formula, symmetry, system, method, remark, result
monoclinic GaIn₃P₂Sb₂, #5, under biaxial strain of +3% in the (100) plane, r²SCAN, without LO-TO splitting, highest optical phonon frequency at Γ 317 cm-1
tetragonal As₂BrIZn₄, #82, -, r²SCAN, -, volume per atom 26.1 Å3/atom
tetragonal AgGaNi₂, #123, -, HISS, -, volume per atom 12.8 Å3/atom
CdZnSSe, P63mc, -, DFT-LDA, -, E_f -0.69 eV/atom
tetragonal Ta₄TiW, #123, -, GGA-PBEsol, -, elastic stiffness constant C33 259.6 GPa; elastic stiffness constant C44 60.49 GPa; orientationally averaged unscreened plasma frequency 6.941 eV; free-carrier plasma energy in the ab plane 7.313 eV; unscreened plasma frequency along c 6.132 eV; orientation-averaged ρλ product 5.255 10⁻¹⁶ Ω m²
AuAl, P213, -, r²SCAN-L, -, DOS within ~0.2 eV of E_F 0.200 states/eV per atom
tetragonal NPSc₂, #123, under 1.5 GPa, r²SCAN, -, dilatation ΔV/V -1.117 %
tetragonal LiMgNaSe₂, #119, -, GGA-PBEsol, doubtful: the cell is unstable against strain in DFT, elastic stiffness constant C11 62.06 GPa; elastic stiffness constant C12 8.24 GPa; elastic stiffness constant C13 10.93 GPa; elastic stiffness constant C33 57.17 GPa; elastic stiffness constant C44 -10.84 GPa
tetragonal Al₂Fe₃Ga, #123, under biaxial strain of -2.4% in the (001) plane, DFT-LDA, -, DOS within ~0.2 eV of E_F 1.392 states/eV per atom; maximum local spin moment 0.000 μ_B
cubic Au₂CaIn, #225, -, DFT-LDA, doubtful: it includes the strain energy of another functional's geometry, E_f -0.60 eV/atom
TaNbSi2C4, P3m1, -, r²SCAN, without LO-TO splitting, highest optical phonon frequency at Γ 733 cm-1
Ca3AsClBr2, P4/mmm, -, r²SCAN, -, lowest zone-center optical phonon frequency (negative if imaginary) 42.18 cm-1; mean high-frequency relative permittivity 4.381; zero-frequency electronic refractive index (directional average) 2.093; Δn (n_e − n_o) 0.042
tetragonal Al₃Cu₂Ni, #123, -, GGA-PBEsol, -, ρ(300 K) 8.0 uOhm cm
γ′-AlPt₃, -, under biaxial strain of -0.8% in the (110) plane, HISS+SOC, -, volume per atom 14.3 Å3/atom
Pt2IBr3, P1, -3% biaxial strain in the (001) plane, r²SCAN, -, strain energy 3.427 meV per atom; average in-plane stress (tensile positive) -0.621 GPa
rhombohedral CaMgO₂, #166, -, HSE, -, volume per atom 11.5 Å3/atom
SrPbFeBiO6, F-43m, on the lattice of SrPbFeNbO6, HSE, -, maximum local spin moment 4.124 μ_B
monoclinic HfMo₂N₄Zr, #10, -, PET-MAD-S 1.6 (machine-learned potential), -, G_H 169.1 GPa; VRH-averaged elastic modulus E 421.1 GPa; Poisson's ratio ν_H in the Hill approximation 0.245; polycrystalline longitudinal sound velocity 7.185 km s⁻¹; polycrystalline transverse sound velocity 4.173 km s⁻¹; θ_D from elastic constants 618.6 K
Y3Sc3RhSi2, P-62m, -, vdW-DF3-opt2, -, DOS within ~0.2 eV of E_F 1.158 states/eV per atom
rhombohedral CuPtSrZn, #160, -, GGA-PBEsol, doubtful, unscreened plasma frequency along c 2.760 eV
CaTiPd2, P4/mmm, -, MACE-MPA-0 (machine-learned potential), without LO-TO splitting, highest optical phonon frequency at Γ 205 cm-1
orthorhombic Al₃As₂P, #44, -, MACE-MPA-0+D3(BJ) (machine-learned potential), -, K_0 94 GPa
tetragonal HfMnSc₂, #123, -, GGA-PBEsol, -, lowest zone-center optical phonon frequency (negative if imaginary) 96.58 cm-1
tetragonal Ca₂O₆ScTa, #123, -, SOGGA, -, G_H 92.37 GPa; VRH-averaged elastic modulus E 234.3 GPa; elastic stiffness constant C11 276.9 GPa; elastic stiffness constant C12 142.4 GPa; elastic stiffness constant C13 76.58 GPa
NbOsAs, F-43m, on the lattice of NbOsSb, DFT-LDA, -, DOS within ~0.2 eV of E_F 0.093 states/eV per atom
K3NbS4, I-43m, -, PBEsol+DMFT, -, highest long-lived on-site d-electron moment in the paramagnetic (PM) phase 0.078 μ_B; largest instantaneous d-shell magnetic moment 1.644 μ_B
orthorhombic Al₂BaSe₂Te₂, #66, -, r²SCAN, -, E_f -1.29 eV/atom
YCuS2, P-421m, -, r²SCAN+D3(BJ), -, mean high-frequency relative permittivity 7.447; zero-frequency electronic refractive index (directional average) 2.729
rhombohedral ordered CdSe₀.₄Te₀.₆, #160, -, HSE, -, calculated minimum direct band gap 1.065 eV
orthorhombic CuO₂SSi, #26, under 1 GPa, vdW-DF-C09, "doubtful: the run may have ended in a false, metastable or unconverged electronic or spin state", net magnetization 0.00 μB/atom
orthorhombic Au₂Cs₃I, #71, "-3% uniaxial deformation along [001], cell otherwise fixed", r²SCAN, -, lowest zone-center optical phonon frequency (negative if imaginary) 23.35 cm-1
cubic RhRuTa₂, #225, -, SCAN, -, volume per atom 15.6 Å3/atom